Q: What does optB88-vdW//rev-vdW-DF2 give for the reaction MoCl4* → MoCl3* + Cl* on Si-terminated Mo3Si(110) precovered with 7.4 CH3 per nm² (lateral cell area: 1.35 nm²) (remark: the same calculation in rev-vdW-DF2 missed its lab check on clean surfaces' barriers; the layer has a lower arrangement that the search missed; the layer rearranges into a higher form than its reference, and a lower one may exist; it binds differently on the clean surface)?
A: The change in transition-state energy from the clean surface, with both energies relative to the gas is 4.02 eV.

Task: estimate the optB88-vdW//rev-vdW-DF2 result for the reaction SiH3Cl* → SiH2Cl* + H* on Si-terminated PtSi(011) (axes b < a < c) precovered with 3.8 CH3 per nm² (lateral cell area: 1.58 nm²) (remark: the same calculation in rev-vdW-DF2 missed its lab check on clean surfaces' barriers; it binds differently on the clean surface).
Answer: change in transition-state energy from the clean surface, with both energies relative to the gas -0.15 eV

Q: What does rev-vdW-DF2 give for the reaction Ru(tmm)(CO)3* → Ru(tmm)(CO)2* + CO* on Ru(10-15) precovered with 11.8 H per nm² (1.69 nm² cell, tmm: trimethylenemethane) (remark: this method missed its lab check on clean surfaces' barriers; the clean surface's value is doubtful)?
A: The change in transition-state energy from the clean surface, with both energies relative to the gas is 1.18 eV.

Q: What does optB88-vdW//rev-vdW-DF2 give for the reaction HCOOH* → COOH* + H* on Rh(111) precovered with 1.3 (Cp) per nm² (1.57 nm² cell) (remark: the same calculation in rev-vdW-DF2 missed its lab check on clean surfaces' barriers; the clean surface's cell may differ in width; the clean surface's value is doubtful)?
A: The change in transition-state energy from the clean surface, with both energies relative to the gas is -0.09 eV.

Task: estimate the r²SCAN+rVV10//rev-vdW-DF2 result for the reaction SiH3Cl* → SiH3* + Cl* on Ni-terminated δ-Ni2Si(100) (axes b < a < c) precovered with 13.4 Si per nm² (1.05 nm² cell) (remark: the same calculation in rev-vdW-DF2 missed its lab check on clean surfaces' barriers; it binds differently on the clean surface).
Answer: change in transition-state energy from the clean surface, with both energies relative to the gas 1.69 eV

Task: estimate the RPBE//rev-vdW-DF2 result for the reaction Nb(CH3)3Cl2* → Nb(CH2)(CH3)2Cl2* + H* on Si-terminated NbSi2(10-12) precovered with 6.5 CH3 per nm² (lateral cell area: 1.53 nm²) (remark: the barrier may be far too high, as the path may not begin at the reactant's lowest pose; the saddle has no imaginary mode on a rigid slab; the surface itself rearranges; the layer rearranges into a higher form than its reference, and a lower one may exist; may include a further rebuilding of the surface; it binds differently on the clean surface).
Answer: change in transition-state energy from the clean surface, with both energies relative to the gas 2.58 eV

Task: estimate the RPBE//rev-vdW-DF2 result for the reaction RhCl(CO)2* → RhCl(CO)* + CO* on Al/Rh-terminated RhAl(110) precovered with 15.8 Rh per nm² (1.01 nm² cell) (remark: the surface itself rearranges; the clean surface's value is doubtful).
Answer: change in transition-state energy from the clean surface, with both energies relative to the gas -0.60 eV

Task: estimate the r²SCAN+rVV10//rev-vdW-DF2 result for HCOOH(ads) → COOH(ads) + H(ads) on Ir(211) at a F precoverage of 12.8 nm⁻² (lateral cell area: 1.09 nm²) (remark: the same calculation in rev-vdW-DF2 missed its lab check on clean surfaces' barriers; the layer rearranges into a higher form than its reference, and a lower one may exist; the clean surface's value is doubtful).
Answer: change in transition-state energy from the clean surface, with both energies relative to the gas 1.09 eV

Q: What does rev-vdW-DF2 give for MoO2Br2* dissociation to MoO2Br* + Br* on CO/Mo(110) with 10.7 CO species/nm² (lateral cell area: 1.12 nm²) (remark: this method missed its lab check on clean surfaces' barriers; the saddle has no imaginary mode on a rigid slab)?
A: The change in transition-state energy from the clean surface, with both energies relative to the gas is 4.30 eV.

Task: estimate the optB88-vdW//rev-vdW-DF2 result for the dissociation of adsorbed Si3H8 into adsorbed SiH3SiHSiH3 and H on CO-precovered Co/Si-terminated CoSi(100) (3.4 CO/nm²) (lateral cell area: 1.17 nm²) (remark: the same calculation in rev-vdW-DF2 missed its lab check on clean surfaces' barriers; the barrier may be too low, as DFT didn't follow the whole path; the clean surface's value is doubtful).
Answer: change in transition-state energy from the clean surface, with both energies relative to the gas 0.74 eV

Task: estimate the rev-vdW-DF2 result for the reaction Ni(CH2CHCH2)(Cp)* → Ni(cyclo[CCHCHCHCH])(CH2CHCH2)* + H* on Al/Ni-terminated NiAl(110) precovered with 12.8 Al per nm² (lateral cell area: 0.94 nm²) (remark: this method missed its lab check on clean surfaces' barriers; the surface itself rearranges; a lower path, on which other bonds change too, may exist; it binds differently on the clean surface).
Answer: change in transition-state energy from the clean surface, with both energies relative to the gas 0.02 eV

Q: What does RPBE//rev-vdW-DF2 give for the reaction Si2Cl6* → 2 SiCl3* on Si-terminated tetragonal MoSi2(112) precovered with 3.0 (Cp) per nm² (lateral cell area: 1.65 nm²) (remark: the surface itself rearranges; the layer rearranges into a higher form than its reference, and a lower one may exist; the search may have missed a lower arrangement of the layer; the clean surface's value is doubtful; DFT didn't follow the whole path; the clean surface's cell may differ in width; further bonds break past the saddle)?
A: The change in transition-state energy from the clean surface, with both energies relative to the gas is 2.64 eV.